WTiCN (R3m) by PET-MAD-S 1.6 (machine-learned potential) => incompressibility 262 GPa
HfNbC2 (P4/mmm) by PET-OMAD-S (machine-learned potential) => incompressibility 254 GPa
PtSe (P4_2/mmc) by r²SCAN => incompressibility 118 GPa
Ga2SrLi2 (I4/mmm) by GGA-PBE => incompressibility 30 GPa
LaNaSbI (P4/mmm) by PET-OMat-S (machine-learned potential) => incompressibility 35 GPa
GaIn2NSb2 (Imm2) by PET-OMat-S (machine-learned potential) (remark: doubtful: it relaxed to a cell whose proportions differ from the given one's by over 8%) => incompressibility 48 GPa
MoWSe4 (P-6m2) by LDA => incompressibility 55 GPa
beta-GeTe by GGA-PBEsol => incompressibility 57 GPa; vs experiment: GeTe (R3m): bulk modulus 49.9 GPa